Simulation summary

Sc₂Ni₆B(111) surface [#225], 13.0-Å-thick slab by GGA-PBEsol -> density of states within about 0.2 eV of the Fermi level 0.430 states/eV per atom
LaY4Se5 [R-3m], neutral Se interstitial, 30-atom cell, from the pure elements by MACE-MPA-0 (machine-learned potential) -> defect formation energy 0.94 eV
LaAg₂Zn₂ [#139] by GGA-PBEsol -> density of states within about 0.2 eV of the Fermi level 0.745 states/eV per atom, shear modulus (Hill average) 22.71 GPa, Young's modulus (Hill average) 62.66 GPa, elastic constant C11 99.63 GPa, elastic constant C12 70.58 GPa, elastic constant C13 85.36 GPa
AlNbCN [P3m1], neutral N-on-Al antisite (next to 4 C), 36-atom cell, from the pure elements by r2SCAN+SOC (remark: doubtful: it includes the strain energy of another functional's geometry) -> defect formation energy 5.73 eV
Sc2Pt5Ge [Pbam], Au substituting for Pt (site 2 of 3), 5% Au by r2SCAN+D3(BJ)-ATM -> density of states within about 0.4 eV of the Fermi level 0.443 states/eV per atom
CdHg₂Zn₂Te₅(100) surface [#5], 5.0-Å-thick slab by AM05 -> electron affinity 2.86 eV
SrGa₅(112̄0) surface [#191], 4.6-Å-thick slab by r2SCAN+SOC (remark: doubtful) -> density of states within about 0.2 eV of the Fermi level 0.380 states/eV per atom
Ti₂CuAl₄(112̄0) surface [#160], 4.2-Å-thick slab by r²SCAN (remark: doubtful: the cells may differ in a second way, such as a distortion that only some of them made, so their differences needn't come from the stated change) -> density of states within about 0.2 eV of the Fermi level 0.915 states/eV per atom
Pd₆NiCu [#12] by HSE -> density of states within about 0.4 eV of the Fermi level 0.502 states/eV per atom, spin polarisation near the Fermi level -49.76 %, largest spin moment on one atom 1.577 μB
chalcopyrite copper thiogallate, Au replacing Ga (Au_Ga), substituted fraction x = 1/8 by r²SCAN -> lattice constant a 5.313 Å, lattice constant c 10.63 Å, mean distance from the doped site to its 4 nearest neighbours 2.432 Å, change in volume per atom 0.920 %
CaCoF₅ [#15], Sr replacing Ca (Sr_Ca), substituted fraction x = 1/4 by HSE (remark: not the ground state) -> calculated widest gap near the Fermi level 4.105 eV, calculated gap between filled and empty levels 4.105 eV, net spin moment of the cell 16 μB, largest spin moment on one atom 3.291 μB
HfZr₃Co₄Zn₄ [#8] by GGA-PBEsol -> energy of formation -0.40 eV per atom
CrVO4-type InPO4 [Cmcm], Si substituting for In, 1 in 6 by HSE -> calculated widest gap near the Fermi level 4.075 eV, calculated gap between filled and empty levels 0.000 eV [experiment: undoped InPO4 (orthorhombic, Cmcm): band gap 4.5 eV]
CaZrIr₄Si₄ [#123], Pd replacing Ir (Pd_Ir), substituted fraction x = 1/12 by r2SCAN+SOC -> density of states within about 0.4 eV of the Fermi level 0.305 states/eV per atom
Sn₃ZnO₄ [#38] by HSE06+D3 -> calculated band gap 1.30 eV
CrIr(110) surface [#123], 16.8-Å-thick slab by GGA-PBEsol (remark: doubtful: the cells may be in different spin or electronic states, so their differences needn't come from the stated change) -> net moment 0.14 μB per atom
RhZn₂Ga [#123], neutral antisite Rh on the Zn sublattice (Rh_Zn), vs. pure elements, 32 atoms/cell by MACE-MPA-0 (machine-learned potential) -> defect formation energy -1.16 eV
Sc₅Ru₄Pt(101) surface [#123], 9.4-Å-thick slab by GGA-PBEsol -> surface energy 2.39 J/m²
Ca₃NiAl₃Si₂ [#189] by BLYP (remark: doubtful: it includes the strain energy of another functional's geometry) -> energy of formation -0.53 eV per atom
Rb2GeBr2I2 [I4/mmm] by GGA-PBEsol -> energy of formation -1.30 eV per atom
YSc₂Ga₃N₆ [#12], neutral vacant N site (Va_N) (site 2 of 2), vs. pure elements, 36 atoms/cell by PET-OMat-S+D3(BJ) (machine-learned potential) -> defect formation energy 3.16 eV
HfV₃Bi₂ [#63] by GGA-PBEsol (remark: doubtful: the cell and its end members may not have kept one structure) -> energy of mixing from V2Bi and Hf2Bi in the I4/mmm structure 17.41 meV/atom
CoPtNiSi₃(112̄0) surface [#160], 3.7-Å-thick slab by r²SCAN (remark: doubtful: the cells may differ in a second way, such as a distortion that only some of them made, so their differences needn't come from the stated change) -> distance between the film's outermost nuclei 2.629 Å
Sr₂HfPt₄Ge₃ [#21], Au replacing Pt (Au_Pt) (site 1 of 3), substituted fraction x = 1/12 by HSE -> substitution energy 0.98 eV
full-Heusler Co₂MnGa, Pd replacing Mn (Pd_Mn), substituted fraction x = 1/8 by MACE-MPA-0 (machine-learned potential) -> substitution energy 1.05 eV
Y5As3 [P63/mcm], Sc substituting for Y (15-fold site), 1 in 20 by SG4 -> density of states within about 0.4 eV of the Fermi level 0.728 states/eV per atom
Zr3CuAl3Si2 [P31m], Zn substituting for Al, 1 in 9 by HSE -> substitution energy 0.44 eV
CdSnHg₂Se₄(010) surface [#31], 15.0-Å-thick slab by r²SCAN -> electron affinity 3.72 eV
Ni₈In₂Bi [#123], neutral antisite Ni on the In sublattice (Ni_In), vs. pure elements, 44 atoms/cell by r2SCAN+rVV10 -> defect formation energy 0.66 eV
Li₂CaAg₂P₂(101̄1) surface [#166], 3.6-Å-thick slab by HSE -> electron affinity 2.67 eV
CdZn₃Se₃Te [#156] by r²SCAN -> calculated smallest direct gap 0.299 eV
Ni₄AgAl₅(110) surface [#123], 6.1-Å-thick slab by GGA-PBEsol -> surface energy 1.63 J/m²